Compound; Symmetry; Case; Functional; Remark; Result
alpha-Al2O3; R-3c; C on Al's site next to F on O's site, charge 0, C1 symmetry, atom: the defect's C, with 3 O and 1 Al as neighbours; DFT-r2SCAN; -; "on-site IFC along the stiffest principal axis (rest of the lattice fixed) 34.0 eV/Å²; intermediate principal value of the onsite force-constant tensor Φ_ii (all other atoms clamped) 23.5 eV/Å²; on-site force constant along the softest direction (all other atoms fixed) 21.4 eV/Å²"
ordered Hf₀.₅Zr₀.₅O₂; Pc; C substituting for O (C_O), polar orthorhombic phase, Hf and Zr in alternate (001) planes, charge -2, at a 4-fold site of O, C1 symmetry, atom: the defect's C, with 2 Hf and 2 Zr as neighbours; DFT-r2SCAN; -; "on-site IFC along the stiffest principal axis (rest of the lattice fixed) 27.7 eV/Å²; intermediate principal value of the onsite force-constant tensor Φ_ii (all other atoms clamped) 21.3 eV/Å²; on-site force constant along the softest direction (all other atoms fixed) 18.7 eV/Å²"
beta-Si₃N₄; P6₃/m; P–P defect pair (P_Si–P_Si), charge -2, C1 symmetry, atom: the defect's P, with 4 N as neighbours; DFT-r2SCAN; further local modes may be missing; "on-site IFC along the stiffest principal axis (rest of the lattice fixed) 65.8 eV/Å²; intermediate principal value of the onsite force-constant tensor Φ_ii (all other atoms clamped) 38.7 eV/Å²; on-site force constant along the softest direction (all other atoms fixed) 36.0 eV/Å²"
zircon-type HfSiO₄; -; F–H defect pair (F_O–Hᵢ), charge 0, C1 symmetry, atom: the defect's H, with 1 Si as neighbours; DFT-r2SCAN; -; "on-site IFC along the stiffest principal axis (rest of the lattice fixed) 20.0 eV/Å²; intermediate principal value of the onsite force-constant tensor Φ_ii (all other atoms clamped) 6.90 eV/Å²; on-site force constant along the softest direction (all other atoms fixed) 2.02 eV/Å²; harmonic ZPE(H) − ZPE(D) 78 meV"
monoclinic ZrO₂; -; Hf–O defect pair (Hf_Zr–Oᵢ), charge +2, C1 symmetry, atom: the defect's O, with 2 O and 2 Zr as neighbours; DFT-r2SCAN; -; "on-site IFC along the stiffest principal axis (rest of the lattice fixed) 24.1 eV/Å²; intermediate principal value of the onsite force-constant tensor Φ_ii (all other atoms clamped) 14.6 eV/Å²; on-site force constant along the softest direction (all other atoms fixed) 6.94 eV/Å²"
alpha-quartz SiO2; P3221; B on Si's site next to interstitial Na, charge 0, C1 symmetry, atom: the defect's B, with 4 O as neighbours; DFT-r2SCAN; -; "on-site IFC along the stiffest principal axis (rest of the lattice fixed) 35.9 eV/Å²; intermediate principal value of the onsite force-constant tensor Φ_ii (all other atoms clamped) 27.5 eV/Å²; on-site force constant along the softest direction (all other atoms fixed) 22.3 eV/Å²"
beta-Ga2O3; C2/m; S on O's site next to interstitial H, charge +1, at a 3-fold site of O, C1 symmetry, atom: the defect's H, with 1 O as neighbours; DFT-r2SCAN; the structure may be metastable in r2SCAN; "on-site IFC along the stiffest principal axis (rest of the lattice fixed) 41.7 eV/Å²; intermediate principal value of the onsite force-constant tensor Φ_ii (all other atoms clamped) 3.53 eV/Å²; on-site force constant along the softest direction (all other atoms fixed) 1.54 eV/Å²; harmonic ZPE(H) − ZPE(D) 88 meV"
diamond-cubic Ge; Fd-3m; In on Ge's site next to interstitial H, at the measured lattice, charge 0, Cs symmetry, atom: the defect's H, with 1 Ge and 1 In as neighbours; DFT-r2SCAN; the cell may be too small; "on-site IFC along the stiffest principal axis (rest of the lattice fixed) 15.8 eV/Å²; intermediate principal value of the onsite force-constant tensor Φ_ii (all other atoms clamped) 1.68 eV/Å²; on-site force constant along the softest direction (all other atoms fixed) 0.38 eV/Å²; harmonic ZPE(H) − ZPE(D) 55 meV"
4H-SiC; P63mc; vacancy of C next to interstitial H, 4H polytype, charge +3, C1 but nearly Cs symmetry, atom: the defect's H, with 2 Si as neighbours; DFT-r2SCAN; -; "on-site IFC along the stiffest principal axis (rest of the lattice fixed) 3.23 eV/Å²; intermediate principal value of the onsite force-constant tensor Φ_ii (all other atoms clamped) 2.08 eV/Å²; on-site force constant along the softest direction (all other atoms fixed) 1.29 eV/Å²; harmonic ZPE(H) − ZPE(D) 40 meV"
sinoite (Si₂N₂O); -; vacancy–H defect pair (V_O–Hᵢ), charge -2, C1 symmetry, atom: the defect's H, with 1 Si as neighbours; DFT-r2SCAN; -; "on-site IFC along the stiffest principal axis (rest of the lattice fixed) 12.0 eV/Å²; intermediate principal value of the onsite force-constant tensor Φ_ii (all other atoms clamped) 3.63 eV/Å²; on-site force constant along the softest direction (all other atoms fixed) 2.26 eV/Å²; harmonic ZPE(H) − ZPE(D) 64 meV"
m-HfO₂; -; H–H defect pair (Hᵢ–Hᵢ), charge 0, C1 symmetry, atom: the other of the defect's two H, with 1 H and 2 Hf as neighbours; DFT-r2SCAN; -; "on-site IFC along the stiffest principal axis (rest of the lattice fixed) 34.8 eV/Å²; intermediate principal value of the onsite force-constant tensor Φ_ii (all other atoms clamped) 5.59 eV/Å²; on-site force constant along the softest direction (all other atoms fixed) 1.54 eV/Å²; harmonic ZPE(H) − ZPE(D) 77 meV"
Si; -; Zn–F defect pair (Zn_Si–Fᵢ), charge -1, C1 symmetry, atom: the defect's F, with 1 Si and 1 Zn as neighbours; DFT-r2SCAN; -; "on-site IFC along the stiffest principal axis (rest of the lattice fixed) 31.8 eV/Å²; intermediate principal value of the onsite force-constant tensor Φ_ii (all other atoms clamped) 1.23 eV/Å²; on-site force constant along the softest direction (all other atoms fixed) 0.64 eV/Å²"
ZnO; -; Cu–H defect pair (Cu_Zn–Hᵢ), charge 0, Cs symmetry, atom: the defect's H, with 1 O and 1 Cu as neighbours; DFT-r2SCAN; -; "on-site IFC along the stiffest principal axis (rest of the lattice fixed) 37.8 eV/Å²; intermediate principal value of the onsite force-constant tensor Φ_ii (all other atoms clamped) 2.27 eV/Å²; on-site force constant along the softest direction (all other atoms fixed) 1.99 eV/Å²; harmonic ZPE(H) − ZPE(D) 83 meV"
cubic In₂O₃; -; H–O defect pair (Hᵢ–Oᵢ), charge -1, C3 symmetry, atom: the defect's H, with 1 O as neighbours; DFT-r2SCAN; -; "on-site IFC along the stiffest principal axis (rest of the lattice fixed) 47.7 eV/Å²; intermediate principal value of the onsite force-constant tensor Φ_ii (all other atoms clamped) 2.83 eV/Å²; on-site force constant along the softest direction (all other atoms fixed) 2.74 eV/Å²; harmonic ZPE(H) − ZPE(D) 94 meV"
A-La₂O₃; -; interstitial H (Hᵢ), charge +1, Cs symmetry, atom: the defect's H, with 1 O and 3 La as neighbours; DFT-r2SCAN; the structure may be metastable in r2SCAN; "on-site IFC along the stiffest principal axis (rest of the lattice fixed) 42.9 eV/Å²; intermediate principal value of the onsite force-constant tensor Φ_ii (all other atoms clamped) 4.85 eV/Å²; on-site force constant along the softest direction (all other atoms fixed) 0.95 eV/Å²; harmonic ZPE(H) − ZPE(D) 89 meV"
InGaZnO4; P2/m; N on O's site, Ga and Zn ordered in rows, charge -1, Cs symmetry, atom: the defect's N, with 2 Ga and 2 Zn as neighbours; DFT-r2SCAN; -; "on-site IFC along the stiffest principal axis (rest of the lattice fixed) 26.4 eV/Å²; intermediate principal value of the onsite force-constant tensor Φ_ii (all other atoms clamped) 21.8 eV/Å²; on-site force constant along the softest direction (all other atoms fixed) 11.2 eV/Å²"
zinc-blende SiGe; F-43m; interstitial H, an ordered alloy, charge -1, C3v symmetry, atom: the defect's H, with 1 Si as neighbours; DFT-r2SCAN; -; "on-site IFC along the stiffest principal axis (rest of the lattice fixed) 7.47 eV/Å²; intermediate principal value of the onsite force-constant tensor Φ_ii (all other atoms clamped) 2.40 eV/Å²; on-site force constant along the softest direction (all other atoms fixed) 2.36 eV/Å²; harmonic ZPE(H) − ZPE(D) 54 meV"
ZrSiO4; I41/amd; F on O's site next to interstitial H, charge -1, C1 symmetry, atom: the defect's F, with 1 Si, 1 H, 2 Zr and 1 O as neighbours; DFT-r2SCAN; a nearby empty level may soften the modes too much; "on-site IFC along the stiffest principal axis (rest of the lattice fixed) 11.7 eV/Å²; intermediate principal value of the onsite force-constant tensor Φ_ii (all other atoms clamped) 8.33 eV/Å²; on-site force constant along the softest direction (all other atoms fixed) 6.05 eV/Å²"
MgO; -; B–Ti defect pair (B_Mg–Ti_Mg), charge +2, C1 but nearly Cs symmetry, atom: the defect's B, with 3 O and 3 Mg as neighbours; DFT-r2SCAN; -; "on-site IFC along the stiffest principal axis (rest of the lattice fixed) 41.7 eV/Å²; intermediate principal value of the onsite force-constant tensor Φ_ii (all other atoms clamped) 40.9 eV/Å²; on-site force constant along the softest direction (all other atoms fixed) 17.4 eV/Å²"
tungstenite (WS₂); P6₃/mmc; interstitial H (Hᵢ), 2H polytype, at the measured lattice, charge -1, Cs symmetry, atom: the defect's H, with 1 S as neighbours; DFT-r2SCAN; -; "on-site IFC along the stiffest principal axis (rest of the lattice fixed) 8.42 eV/Å²; intermediate principal value of the onsite force-constant tensor Φ_ii (all other atoms clamped) 2.36 eV/Å²; on-site force constant along the softest direction (all other atoms fixed) 1.80 eV/Å²; harmonic ZPE(H) − ZPE(D) 54 meV"
GaN; -; Ca–H defect pair (Ca_Ga–Hᵢ), charge 0, Cs symmetry, atom: the defect's H, with 1 N as neighbours; DFT-r2SCAN; -; "on-site IFC along the stiffest principal axis (rest of the lattice fixed) 40.6 eV/Å²; intermediate principal value of the onsite force-constant tensor Φ_ii (all other atoms clamped) 4.20 eV/Å²; on-site force constant along the softest direction (all other atoms fixed) 3.84 eV/Å²; harmonic ZPE(H) − ZPE(D) 96 meV"
BN; F-43m; interstitial H, charge +1, Cs symmetry, atom: the defect's H, with 1 N and 1 B as neighbours; DFT-r2SCAN; -; "on-site IFC along the stiffest principal axis (rest of the lattice fixed) 43.5 eV/Å²; intermediate principal value of the onsite force-constant tensor Φ_ii (all other atoms clamped) 6.81 eV/Å²; on-site force constant along the softest direction (all other atoms fixed) 1.97 eV/Å²; harmonic ZPE(H) − ZPE(D) 96 meV"
cubic diamond (C); -; Be–H defect pair (Be_C–Hᵢ), charge -1, Cs symmetry, atom: the defect's H, with 1 C and 1 Be as neighbours; DFT-r2SCAN; -; "on-site IFC along the stiffest principal axis (rest of the lattice fixed) 28.4 eV/Å²; intermediate principal value of the onsite force-constant tensor Φ_ii (all other atoms clamped) 13.5 eV/Å²; on-site force constant along the softest direction (all other atoms fixed) 3.56 eV/Å²; harmonic ZPE(H) − ZPE(D) 99 meV"